Task: estimate the r2SCAN+rVV10 result for C8H13NO6 (space group P2_1).
Answer: nearest-neighbour H–O distance 0.98 Å, nearest-neighbour C–H distance 1.09 Å, nearest-neighbour O–N distance 1.22 Å and nearest-neighbour C–O distance 1.40 Å

Q: What does r2SCAN+rVV10 give for LaCuTe2 (space group P-421m)?
A: The nearest-neighbour Cu–Te distance is 2.76 Å and the nearest-neighbour La–Te distance is 3.08 Å.

Q: What does DFT (r2SCAN) give for Ta4NiAs (space group I422)?
A: The nearest-neighbour Ni–As distance is 2.49 Å and the nearest-neighbour Ta–Ni distance is 2.65 Å.

Q: What does DFT (r2SCAN) give for Ta3NiB3 (space group Cmcm)?
A: The shortest B–B bond length is 1.89 Å, the nearest-neighbour Ni–B distance is 2.14 Å and the nearest-neighbour Ta–B distance is 2.39 Å.

Q: What does DFT (r2SCAN) give for Mg2FeRuP2 (space group Ibam)?
A: The nearest-neighbour Fe–P distance is 2.29 Å, the nearest-neighbour Ru–P distance is 2.37 Å and the nearest-neighbour Mg–P distance is 2.61 Å.

Q: What does DFT (r2SCAN) give for K2CaPu3O12 (space group C2/m)?
A: The nearest-neighbour Pu–O distance is 1.76 Å, the nearest-neighbour Ca–O distance is 2.50 Å and the nearest-neighbour K–O distance is 2.58 Å.

Q: What does r2SCAN+rVV10 give for TlAgOsCl6 (space group C2)?
A: The nearest-neighbour Os–Cl distance is 2.33 Å, the nearest-neighbour Ag–Cl distance is 2.62 Å and the nearest-neighbour Tl–Cl distance is 3.07 Å.

Task: estimate the DFT (r2SCAN) result for BaCo2Ga3Al6 (space group P6/mmm).
Answer: nearest-neighbour Co–Ga distance 2.28 Å, nearest-neighbour Co–Al distance 2.54 Å and nearest-neighbour Ba–Al distance 3.55 Å

Q: What does DFT (r2SCAN) give for Ca2PdPt3 (space group R-3m)?
A: The nearest-neighbour Pd–Pt distance is 2.71 Å, the shortest Pt–Pt bond length is 2.71 Å and the nearest-neighbour Ca–Pt distance is 3.17 Å.

Q: What does DFT (r2SCAN) give for KB6 (space group Pm-3m)?
A: The shortest B–B bond length is 1.68 Å and the nearest-neighbour K–B distance is 3.09 Å.

Q: What does DFT (r2SCAN) give for Ba2BiZrO6 (space group P-1)?
A: The nearest-neighbour Zr–O distance is 2.09 Å, the nearest-neighbour Bi–O distance is 2.23 Å and the nearest-neighbour Ba–O distance is 2.75 Å.

Q: What does DFT (r2SCAN) give for Y3Au3Ga8 (space group C2/m)?
A: The nearest-neighbour Au–Ga distance is 2.53 Å, the shortest Ga–Ga bond length is 2.59 Å and the nearest-neighbour Y–Ga distance is 3.02 Å.

Q: What does DFT (r2SCAN) give for Ca2Pd6P (space group R-3m)?
A: The nearest-neighbour Pd–P distance is 2.30 Å and the nearest-neighbour Ca–Pd distance is 2.95 Å.

Task: estimate the DFT (r2SCAN) result for Sc4Pt2Sn (space group P6_3/mmc).
Answer: nearest-neighbour Sc–Pt distance 2.67 Å and nearest-neighbour Sc–Sn distance 2.75 Å

Task: estimate the DFT (r2SCAN) result for ScNiIn (space group P-62m).
Answer: nearest-neighbour Ni–In distance 2.60 Å and nearest-neighbour Sc–Ni distance 2.81 Å

Q: What does r2SCAN+rVV10 give for NaIn5Br6 (space group C2/m)?
A: The nearest-neighbour Na–Br distance is 2.86 Å and the nearest-neighbour In–Br distance is 3.04 Å.

Task: estimate the r2SCAN+rVV10 result for Ca2Sc2Sb2P (space group I4/mmm).
Answer: nearest-neighbour Sc–P distance 2.43 Å, nearest-neighbour Ca–P distance 2.77 Å and nearest-neighbour Ca–Sb distance 3.16 Å

Task: estimate the DFT (r2SCAN) result for La3Co7Pt2 (space group R-3m).
Answer: shortest Co–Co bond length 2.52 Å, nearest-neighbour Co–Pt distance 2.62 Å, nearest-neighbour La–Pt distance 2.95 Å and nearest-neighbour La–Co distance 2.98 Å

Task: estimate the DFT (r2SCAN) result for Ba3TeO6 (space group R-3).
Answer: nearest-neighbour Te–O distance 1.94 Å and nearest-neighbour Ba–O distance 2.57 Å

Q: What does DFT (r2SCAN) give for Zr4Mn4Si7 (space group I4/mmm)?
A: The shortest Si–Si bond length is 2.41 Å, the nearest-neighbour Mn–Si distance is 2.42 Å and the nearest-neighbour Zr–Si distance is 2.76 Å.

Task: estimate the DFT (r2SCAN) result for YPd2CuAl4 (space group R-3m).
Answer: nearest-neighbour Cu–Al distance 2.47 Å, nearest-neighbour Pd–Al distance 2.52 Å and nearest-neighbour Y–Al distance 3.06 Å

Task: estimate the r2SCAN+rVV10 result for Li4Pm3TmTe8 (space group R-3m).
Answer: nearest-neighbour Li–Te distance 3.03 Å, nearest-neighbour Tm–Te distance 3.06 Å and nearest-neighbour Pm–Te distance 3.13 Å

Task: estimate the DFT (r2SCAN) result for Ca3Pd3Ga2 (space group Cmcm).
Answer: nearest-neighbour Pd–Ga distance 2.53 Å and nearest-neighbour Ca–Pd distance 3.01 Å

Q: What does DFT (r2SCAN) give for Y2Au3Al (space group Fmmm)?
A: The nearest-neighbour Au–Al distance is 2.52 Å and the nearest-neighbour Y–Au distance is 3.12 Å.

Q: What does DFT (r2SCAN) give for SrPdGa (space group Pbcm)?
A: The nearest-neighbour Pd–Ga distance is 2.62 Å and the nearest-neighbour Sr–Pd distance is 3.01 Å.

Task: estimate the DFT (r2SCAN) result for Ti6IrGe2 (space group P-62m).
Answer: nearest-neighbour Ti–Ir distance 2.51 Å and nearest-neighbour Ti–Ge distance 2.69 Å

Q: What does DFT (r2SCAN) give for CrSiAsO (space group Pmc2_1)?
A: The nearest-neighbour Si–O distance is 1.63 Å, the nearest-neighbour Cr–O distance is 1.97 Å and the nearest-neighbour Si–As distance is 2.30 Å.

Task: estimate the DFT (r2SCAN) result for Mo2Ni5Ir2 (space group P-1).
Answer: nearest-neighbour Mo–Ni distance 2.50 Å, nearest-neighbour Ni–Ir distance 2.52 Å and shortest Ni–Ni bond length 2.54 Å

Q: What does r2SCAN+rVV10 give for AuSbI4 (space group C2/c)?
A: The nearest-neighbour Au–I distance is 2.56 Å and the nearest-neighbour Sb–I distance is 3.02 Å.

Q: What does r2SCAN+U+rVV10 give for CuMnCl5 (space group C2/c)?
A: The nearest-neighbour Cu–Cl distance is 2.24 Å and the nearest-neighbour Mn–Cl distance is 2.30 Å.

Q: What does r2SCAN+rVV10 give for Y8GeSb5 (space group I-4)?
A: The nearest-neighbour Y–Ge distance is 2.91 Å and the nearest-neighbour Y–Sb distance is 3.04 Å.

Task: estimate the DFT (r2SCAN) result for Sc2Rh3Zn (space group P-3m1).
Answer: nearest-neighbour Sc–Rh distance 2.61 Å and nearest-neighbour Rh–Zn distance 2.68 Å